Calculated properties

Task: estimate the PBEsol + Boltzmann transport with a constant mean free path result for Mg3Ru2 (space group P4132) (r2SCAN structure) (remark: not checked against measurements).
Answer: Δρ_⊥/ρ_0 (orbital, averaged over three axes, Bλ = 100 T·nm) 0.82 %, Δρ_⊥/ρ_0 (orbital, averaged over three axes, Bλ = 1000 T·nm) 39 %, longitudinal orbital magnetoresistance Δρ/ρ at Bℓ = 100 T nm, averaged over three axes 0.52 % and longitudinal orbital magnetoresistance Δρ/ρ at Bℓ = 1000 T nm, averaged over three axes 13 %

Task: estimate the HSE06 + Boltzmann transport with a constant mean free path result for ScNi4As2 (space group P4_2/mnm) (after r2SCAN structural relaxation) (remark: not checked against measurements).
Answer: Δρ_⊥/ρ_0 (orbital, averaged over three axes, Bλ = 100 T·nm) 2.7 %, Δρ_⊥/ρ_0 (orbital, averaged over three axes, Bλ = 1000 T·nm) 57 %, longitudinal orbital magnetoresistance Δρ/ρ at Bℓ = 100 T nm, averaged over three axes 1.1 % and longitudinal orbital magnetoresistance Δρ/ρ at Bℓ = 1000 T nm, averaged over three axes 20 %

Task: estimate the LAK + Boltzmann transport with a constant mean free path result for delta-TiN (after r2SCAN structural relaxation) (remark: not checked against measurements).
Answer: Δρ_⊥/ρ_0 (orbital, averaged over three axes, Bλ = 100 T·nm) 0.24 %, Δρ_⊥/ρ_0 (orbital, averaged over three axes, Bλ = 1000 T·nm) 7.8 %, longitudinal orbital magnetoresistance Δρ/ρ at Bℓ = 100 T nm, averaged over three axes 0.10 % and longitudinal orbital magnetoresistance Δρ/ρ at Bℓ = 1000 T nm, averaged over three axes 2.0 %

Task: estimate the r2SCAN + Boltzmann transport with a constant mean free path result for LaPd2Ge2 (space group I4/mmm) (after r2SCAN structural relaxation) (remark: not checked against measurements).
Answer: Δρ_⊥/ρ_0 (orbital, averaged over three axes, Bλ = 100 T·nm) 0.72 %, Δρ_⊥/ρ_0 (orbital, averaged over three axes, Bλ = 1000 T·nm) 20 %, longitudinal orbital magnetoresistance Δρ/ρ at Bℓ = 100 T nm, averaged over three axes 0.23 % and longitudinal orbital magnetoresistance Δρ/ρ at Bℓ = 1000 T nm, averaged over three axes 7.8 %

Task: estimate the PBEsol + Boltzmann transport with a constant mean free path result for YPtAs (space group P6_3/mmc) (after r2SCAN structural relaxation) (remark: not checked against measurements).
Answer: Δρ_⊥/ρ_0 (orbital, averaged over three axes, Bλ = 100 T·nm) 1.0 %, Δρ_⊥/ρ_0 (orbital, averaged over three axes, Bλ = 1000 T·nm) 24 %, longitudinal orbital magnetoresistance Δρ/ρ at Bℓ = 100 T nm, averaged over three axes 0.50 % and longitudinal orbital magnetoresistance Δρ/ρ at Bℓ = 1000 T nm, averaged over three axes 7.1 %

Q: What does LAK + Boltzmann transport with a constant mean free path give for LaOs2 (space group P6_3/mmc) (after r2SCAN structural relaxation) (remark: not checked against measurements)?
A: The Δρ_⊥/ρ_0 (orbital, averaged over three axes, Bλ = 100 T·nm) is 2.4 %, the Δρ_⊥/ρ_0 (orbital, averaged over three axes, Bλ = 1000 T·nm) is 53 %, the longitudinal orbital magnetoresistance Δρ/ρ at Bℓ = 100 T nm, averaged over three axes is 0.84 % and the longitudinal orbital magnetoresistance Δρ/ρ at Bℓ = 1000 T nm, averaged over three axes is 11 %.

Q: What does r2SCAN + Boltzmann transport with a constant mean free path give for BaIrGe3 (space group I4mm) (r2SCAN structure) (remark: not checked against measurements)?
A: The Δρ_⊥/ρ_0 (orbital, averaged over three axes, Bλ = 100 T·nm) is 0.61 %, the Δρ_⊥/ρ_0 (orbital, averaged over three axes, Bλ = 1000 T·nm) is 27 %, the longitudinal orbital magnetoresistance Δρ/ρ at Bℓ = 100 T nm, averaged over three axes is 0.27 % and the longitudinal orbital magnetoresistance Δρ/ρ at Bℓ = 1000 T nm, averaged over three axes is 9.4 %.

Task: estimate the r2SCAN with spin–orbit coupling + Boltzmann transport with a constant mean free path result for Li4Ba3Sn8 (space group C2/m) (r2SCAN structure, axes b < c < a) (remark: not checked against measurements).
Answer: Δρ_⊥/ρ_0 (orbital, averaged over three axes, Bλ = 100 T·nm) 2.5 %, Δρ_⊥/ρ_0 (orbital, averaged over three axes, Bλ = 1000 T·nm) 87 %, longitudinal orbital magnetoresistance Δρ/ρ at Bℓ = 100 T nm, averaged over three axes 1.0 % and longitudinal orbital magnetoresistance Δρ/ρ at Bℓ = 1000 T nm, averaged over three axes 21 %

Task: estimate the LAK + Boltzmann transport with a constant mean free path result for LaCuSb2 (space group P4/nmm) (r2SCAN structure) (remark: not checked against measurements; without dispersion, so weakly bound layers or chains may lie too far apart).
Answer: Δρ_⊥/ρ_0 (orbital, averaged over three axes, Bλ = 100 T·nm) 1.9 %, Δρ_⊥/ρ_0 (orbital, averaged over three axes, Bλ = 1000 T·nm) 64 %, longitudinal orbital magnetoresistance Δρ/ρ at Bℓ = 100 T nm, averaged over three axes 1.0 % and longitudinal orbital magnetoresistance Δρ/ρ at Bℓ = 1000 T nm, averaged over three axes 20 %

Task: estimate the PBEsol + Boltzmann transport with a constant mean free path result for LaRh6Ge4 (space group P-6m2) (r2SCAN structure) (remark: not checked against measurements).
Answer: Δρ_⊥/ρ_0 (orbital, averaged over three axes, Bλ = 100 T·nm) 1.3 %, Δρ_⊥/ρ_0 (orbital, averaged over three axes, Bλ = 1000 T·nm) 36 %, longitudinal orbital magnetoresistance Δρ/ρ at Bℓ = 100 T nm, averaged over three axes 0.35 % and longitudinal orbital magnetoresistance Δρ/ρ at Bℓ = 1000 T nm, averaged over three axes 8.9 %

Q: What does LAK + Boltzmann transport with a constant mean free path give for D1a MoNi4 (after r2SCAN structural relaxation) (remark: not checked against measurements)?
A: The Δρ_⊥/ρ_0 (orbital, averaged over three axes, Bλ = 100 T·nm) is 1.0 %, the Δρ_⊥/ρ_0 (orbital, averaged over three axes, Bλ = 1000 T·nm) is 31 %, the longitudinal orbital magnetoresistance Δρ/ρ at Bℓ = 100 T nm, averaged over three axes is 0.58 % and the longitudinal orbital magnetoresistance Δρ/ρ at Bℓ = 1000 T nm, averaged over three axes is 21 %.

Task: estimate the LAK + Boltzmann transport with a constant mean free path result for LaRu2As2 (space group I4/mmm) (after r2SCAN structural relaxation) (remark: not checked against measurements).
Answer: Δρ_⊥/ρ_0 (orbital, averaged over three axes, Bλ = 100 T·nm) 0.49 %, Δρ_⊥/ρ_0 (orbital, averaged over three axes, Bλ = 1000 T·nm) 18 %, longitudinal orbital magnetoresistance Δρ/ρ at Bℓ = 100 T nm, averaged over three axes 0.21 % and longitudinal orbital magnetoresistance Δρ/ρ at Bℓ = 1000 T nm, averaged over three axes 10 %